Computed values

Within DFT (PBEsol), SnPt$_3$Ca$_2$ in No. 166 (remark: without LO-TO splitting) is found to have a highest-frequency Γ mode without LO–TO splitting of 238 cm^-1.

V$_2$LaSi$_2$C in No. 123 was studied in DFT (r2SCAN) (remark: without LO-TO splitting), where its highest-frequency Γ mode without LO–TO splitting equals 592 cm^-1.

VTl$_2$F$_6$ in No. 225 (ε = +1.6% along [111], all other strain components zero) was studied in DFT (r2SCAN) (remark: doubtful: the cells may be in different spin or electronic states, so their differences needn't come from the stated change; without LO-TO splitting), where its highest-frequency Γ mode without LO–TO splitting equals 593 cm^-1.

Within r2SCAN+D4, AgCs$_5$I$_4$ in No. 139 (remark: without LO-TO splitting) is found to have a highest-frequency Γ mode without LO–TO splitting of 73 cm^-1.

ordered CaSe$_{0.8}$Te$_{0.2}$ in No. 87 (under biaxial strain of -1% in the (001) plane) was studied in DFT (PBEsol) (remark: without LO-TO splitting), where its highest-frequency Γ mode without LO–TO splitting equals 232 cm^-1.

AuCd-type PtMo was studied in MEAM (force field) (remark: without LO-TO splitting), where its highest-frequency Γ mode without LO–TO splitting equals 338 cm^-1.

Sn$_3$CdSr$_2$ in No. 8 was studied in DFT (PBEsol) (remark: without LO-TO splitting), where its highest-frequency Γ mode without LO–TO splitting equals 138 cm^-1.

Within DFT (r2SCAN), YHOSe in No. 11 (under biaxial strain of -4.5% in the (001) plane) (remark: without LO-TO splitting) is found to have a highest-frequency Γ mode without LO–TO splitting of 3656 cm^-1.

Within DFT (PBEsol), Zn$_5$S$_3$SeTe in No. 160 (under biaxial strain of -1.5% in the (10$\bar{1}$0) plane) (remark: without LO-TO splitting) is found to have a highest-frequency Γ mode without LO–TO splitting of 341 cm^-1.

Within PET-OMAD-S (machine-learned potential), Ru5Cu3 in P-6m2 (remark: without LO-TO splitting) is found to have a highest-frequency Γ mode without LO–TO splitting of 269 cm^-1.

Within MEAM (force field), D022 VPt3 in I4/mmm (+3% biaxial strain in the (100) plane) (remark: without LO-TO splitting) is found to have a highest-frequency Γ mode without LO–TO splitting of 442 cm^-1.

Al$_4$Ni in No. 166 was studied in SevenNet-l3i5 (machine-learned potential) (remark: without LO-TO splitting), where its highest-frequency Γ mode without LO–TO splitting equals 347 cm^-1.